- Cd2TeSe [P-4m2, No. 115]: r²SCAN atomic volume 32 Å³/atom
- (101) hafnia surface [P42/nmc, No. 137], 11.9 Å film: LDA VBM depth below vacuum 7.1 eV